{"compound": "CN3Zr4", "space_group": "No. 65", "system": "+2% uniaxial strain along [001], other dimensions held", "method": "GGA-PBEsol", "density of states within about 0.2 eV of the Fermi energy [states/eV per atom]": 0.297}
{"compound": "GeN4Si2", "space_group": "No. 9", "system": "+1% uniaxial strain along [010]", "method": "GGA-PBE", "remark": "doubtful", "hole effective mass mh* harmonically averaged over directions [m0]": 1.341}
{"compound": "ordered GaTe0.5S0.5", "space_group": "No. 166", "system": "-0.5% biaxial strain in the (10-10) plane", "method": "DFT-LDA", "atomic volume [Å³ per atom]": 20.7}
{"compound": "Co4FePt3", "space_group": "No. 139", "system": "+2% biaxial strain in the (001) plane", "method": "PET-OMat-S (machine-learned potential)", "strain-induced change in total energy [meV/atom]": 8.199, "avg. in-plane stress (+ = tension) [GPa]": 4.810}
{"compound": "ordered Sr0.5Ba0.5HfO3", "space_group": "No. 123", "system": "-1% uniaxial strain along [110]", "method": "DFT-LDA", "strain-induced change in total energy [meV/atom]": 1.187, "uniaxial stress σ (positive in tension) [GPa]": -2.616}
{"compound": "LiMg7", "space_group": "No. 187", "method": "r2SCAN meta-GGA", "incompressibility [GPa]": 36}
{"compound": "O8Si3Ti", "space_group": "No. 71", "method": "GGA-PBEsol", "atomic volume [Å³ per atom]": 8.5}
{"compound": "ordered WS0.5Se1.5", "space_group": "No. 156", "method": "PBE+D3(BJ)", "atomic volume [Å³ per atom]": 19.5}